{"formula": "Cs2KI3", "sg": "P-3m1", "xc": "MS0", "hole effective mass (harmonic mean over directions) [m0]": 1.601}
{"formula": "K2SrMgP2", "sg": "P-4m2", "xc": "DFT-r2SCAN", "remark": "doubtful", "hole effective mass (harmonic mean over directions) [m0]": 4.397}
{"formula": "Mg2Zn5STe6", "sg": "R3m", "xc": "DFT-PBEsol", "hole effective mass (harmonic mean over directions) [m0]": 0.240, "G_VRH [GPa]": 18.11, "Young's modulus (Voigt–Reuss–Hill average) [GPa]": 48.15, "elastic stiffness coefficient c11 [GPa]": 75.33, "elastic stiffness coefficient c12 [GPa]": 33.22}
{"formula": "Cd2Zn2S3Se", "sg": "Pm", "xc": "DFT-PBEsol", "hole effective mass (harmonic mean over directions) [m0]": 0.325, "G_VRH [GPa]": 23.01, "Young's modulus (Voigt–Reuss–Hill average) [GPa]": 61.78, "ν_VRH": 0.343, "isotropic aggregate VP [km s⁻¹]": 4.441}
{"formula": "InAl4As3Bi2", "sg": "Imm2", "xc": "TASK", "hole effective mass (harmonic mean over directions) [m0]": 0.196}
{"formula": "CsIrTe2", "sg": "R-3m", "xc": "mBJ", "hole effective mass (harmonic mean over directions) [m0]": 0.883}
{"formula": "BaTl2S2Se2", "sg": "Cccm", "xc": "rMGGAC", "hole effective mass (harmonic mean over directions) [m0]": 0.797}
{"formula": "KCdSbI5Br", "sg": "P1", "xc": "DFT-PBEsol", "remark": "doubtful", "hole effective mass (harmonic mean over directions) [m0]": 1.813}
{"formula": "Ba3SrTa2S9", "sg": "P-3m1", "xc": "vdW-DF", "hole effective mass (harmonic mean over directions) [m0]": 0.829}
{"formula": "Mg3Zn3S2Se2Te2", "sg": "P1", "xc": "r2SCAN+D3(BJ)", "remark": "doubtful", "hole effective mass (harmonic mean over directions) [m0]": 0.656}
{"formula": "In2Ga2AlAs5", "sg": "Imm2", "xc": "DFT-PBEsol", "remark": "doubtful: the gap is so narrow that the bands may be inverted", "hole effective mass (harmonic mean over directions) [m0]": 0.053}
{"formula": "Ge3Si", "sg": "P-4m2", "case": "pressure: 6 GPa", "xc": "DFT-PBEsol", "hole effective mass (harmonic mean over directions) [m0]": 0.123}
{"formula": "CsTlTe", "sg": "P3m1", "xc": "DFT (LDA)", "hole effective mass (harmonic mean over directions) [m0]": 1.106}
{"formula": "Hg4S3Te", "sg": "Pmn2_1", "xc": "HISS+SOC", "hole effective mass (harmonic mean over directions) [m0]": 0.146}
{"formula": "Mg3Y2O6", "sg": "R3m", "xc": "DFT-r2SCAN", "remark": "doubtful", "hole effective mass (harmonic mean over directions) [m0]": 4.078}
{"formula": "Cd5ZnSe4Te2", "sg": "Cm", "xc": "DFT-r2SCAN", "hole effective mass (harmonic mean over directions) [m0]": 0.273}